hydroxylated (-111) face of monoclinic-phase HfO2 with singly coordinated OH at 2.3 nm⁻² and bridging OH at 2.3 nm⁻², band of the bend of OH bonded to two Hf (the 3rd highest in wavenumber of 4 such; one mode per cell) at the reacting site after the step (O)2HfCl2* + H2O → (O)2HfCl(OH)* + HCl (earlier: HfCl4 binds at O-H and loses Cl as HCl, then the grafted group loses Cl as HCl to another O-H), 1.3 nm² per periodic cell; r2SCAN+rVV10 (remark: such values missed their lab check in r2SCAN+rVV10; the product may have lower forms); vibrational frequency in the harmonic approximation 787 cm-1; harmonic vibrational frequency upon H-to-D isotopic substitution 561 cm-1
bare Al(111), C atom (bonded to H, O and 2 C) of intact adsorbed iPrOH, coverage 0.91 per nm²; PBEsol ΔSCF on r2SCAN+rVV10 geometries (remark: its lab check passed, but had no case like this; the hole is probably overscreened in this small cell); binding energy of the C 1s photoemission line (zero at the Fermi level, calibrated using one measured line) 287.36 eV
CaO (space group Fm-3m, cubic), stretched along [110], otherwise unconstrained; RPBE; σ_true at 1% tensile strain 1.63 GPa; σ_true at 2.5% tensile strain 3.92 GPa; σ_true at 5% tensile strain 7.31 GPa; σ_true at 7.5% tensile strain 10.2 GPa; σ_true at 10% tensile strain 12.6 GPa; σ_true at 12.5% tensile strain 14.5 GPa
AlI3 adsorbed on the Al-terminated Al3Ti(110) surface pre-covered by 6.4 I nm⁻², slab cell with a surface area of 1.4 nm²; rev-vdW-DF2 (remark: this method missed its lab check on clean surfaces; the layer rearranges into a higher form than its reference, and a lower one may exist; an adsorbed state may be short-lived; it may split as it lands; the layer has a lower arrangement that the search missed); adsorption energy (negative values indicate binding) 0.60 eV; ΔE_ads relative to the clean surface (positive = weaker adsorption) 3.03 eV
Ta (space group P4_2/mnm, tetragonal), C–vacancy complex, lowest-energy Ta site; RPBE on rescaled r2SCAN geometries (remark: not checked against measurements; includes the vacancy's move to another kind of site); log10 of the vacancy concentration per host atom required to trap 50% of the C at 100 °C -5.4; log10 of the vacancy concentration per host atom required to trap 50% of the C at 400 °C -3.2; log10 of the vacancy concentration per host atom required to trap 50% of the C at 800 °C -2.1
W (space group Im-3m), ordered alloy with Ca on 1 of 16 W sites, neutral W15Ca cell of symmetry Pm-3m; PBEsol; mean lattice parameter ⟨a⟩ (host-cell basis) 3.171 Å
clean (100) surface of silicon with p(2×2) ordering of buckled dimers, C atom (in C8H21N2Si; bonded to 3 H and C; one of 6 alike) of reacted SiH2(NHtBu)2 (split into C8H21N2Si (on Si) and H (on Si)), at a coverage of 0.42/nm²; PBEsol ΔSCF on r2SCAN+rVV10 geometries (remark: not checked against measurements; other products may be lower); core-level C 1s binding-energy shift (relative to C bonded to 3 H and C in gaseous SiH2(NHtBu)2) -0.29 eV
a Si vacancy near the interface of SiO2 on Si0.75Ge0.25(110) strained to Si, 8.5 Å into the Si0.75Ge0.25 from interface 2, at a site bonded to 1 Ge + 3 Si; HISS (remark: one site in one model; one charge is only metastable; a nearby site is lower; a lower state of another sort isn't counted; the same calculation in HSE06 missed its lab check); energy of the -1/-2 transition level relative to the valence-band edge of Si0.75Ge0.25 1.20 eV
non-crystalline Ga-Zn oxide of metal composition Ga:Zn = 1:5, O atom (bonded to 4 Zn; 3.18 Å from the defect) at an O vacancy holding two H (charge +2; as one H on metal and a hydroxyl; the missing O was bonded to 2 Ga and 1 Zn; nearest metals Ga at 1.7 Å, Zn at 2.0 Å, Ga at 2.9 Å, Zn at 3.0 Å and Ga at 3.3 Å); r2SCAN (remark: not checked against measurements; a learned potential made the glass; without the cell's charged background, about 0.2 eV higher per unit of positive charge; with the core hole its sign may differ); initial-state O 1s core-level shift (CLS) from the mean O binding energy in the defect-free film 0.45 eV; defect-induced initial-state shift in the O 1s binding energy of the same atom 0.16 eV
wurtzite ZnO (space group P63mc), Se on O's site, net spin 0 μB at charge +2 and 1 μB at charge +1; HSE06 (remark: one vibration describes it poorly; from an extrapolated curve; such barriers missed their lab check, and real ones can be far lower); classical barrier for electron capture at charge state +2 (configuration-coordinate diagram) 0.01 eV; Marcus barrier for electron capture in charge state +2 0.02 eV; Marcus barrier for hole capture in charge state +1 0.33 eV
zinc-blende GaP (space group F-43m, cubic), (H_i + N_P) complex, charge +1, C3v symmetry, local vibrational mode: the 3rd highest of 4, 2-fold degenerate; r2SCAN; fraction of the mode's kinetic energy localized on the defect's N atom 0.81; fraction of the mode's kinetic energy localized on the defect's H atom 0.07; fraction of the mode's kinetic energy on a Ga atom 2.06 Å from the defect's N atom (largest fraction among 3 such atoms) 0.02; fraction of the mode's kinetic energy on a Ga atom 2.06 Å from the defect's N atom (2nd largest fraction among 3 such atoms) 0.02; 3rd largest fractional contribution to the mode kinetic energy among the 3 Ga neighbors 2.06 Å away from the N of the defect 0.02
non-crystalline In-Zn oxide of metal composition In:Zn = 2:1, O atom (bonded to 4 In; 3.10 Å from the defect) at interstitial H (charge -1; as H on metal; nearest metals In at 1.8 Å, In at 2.1 Å, In at 2.4 Å, Zn at 3.0 Å and Zn at 3.1 Å); r2SCAN (remark: such values missed their lab check; a learned potential made the glass; usually not the lowest form at this charge); C_Q (e²qQ/h) of ¹⁷O 2.41 MHz; EFG asymmetry parameter η 0.11
perovskite CaTiO3 with 4 Sr for Ca and 4 Hf for Ti in 8 formula units, one quasi-random cell, stress-free, space group P1, pseudocubic axes a ≤ b ≤ c; PBEsol on r2SCAN+rVV10 geometries (remark: not checked against measurements); mean Born dynamical charge of oxygen in the a direction -2.87 e; bb component of the Born effective charge tensor averaged over O sites -2.82 e; Born effective charge along c averaged over all O ions -2.74 e
non-crystalline In-Zn oxide of metal composition In:Zn = 5:1, Zn atom (bonded to 5 O; 2.94 Å from the defect) at an O vacancy holding one H (charge +1; as H on metal; the missing O was bonded to 3 In; nearest metals In at 2.0 Å, In at 2.3 Å, In at 2.3 Å, Zn at 3.0 Å and In at 3.4 Å); LAK on r2SCAN geometries (remark: such values missed their lab check; a learned potential made the glass); ⁶⁷Zn quadrupole coupling C_Q (eQV_zz/h) 13.6 MHz
Al2SbAs (space group P-4m2), interstitial Pd, an ordered alloy, in the growth that favours it most, with chemical potentials relative to the elements of -1.36 eV for Pd; r2SCAN+rVV10 with HSE06 band edges (remark: a lower state may be missing; not checked against measurements); charge-state +2 formation energy (EF at the VB maximum) 1.53 eV; charge-state +1 formation energy (EF at the VB maximum) 1.50 eV; charge-state 0 formation energy (EF at the VB maximum) 1.88 eV; formation energy (EF = Eg/2) 1.88 eV
a free-standing (110) film of 8 cation layers cut from α-PbO2-type (Pbcn) GeO2, indexed on a 4.3 × 5.3 × 4.8 Å cell, bare; r2SCAN+rVV10 (remark: not checked against measurements); ⟨dM–O⟩ for surface μ_2-O 1.81 Å; average net atomic charge (Bader) of surface oxygen with 2 cation neighbors -1.20 e; ⟨dM–O⟩ for surface μ_3-O 1.89 Å; average net atomic charge (Bader) of surface oxygen with 3 cation neighbors -1.27 e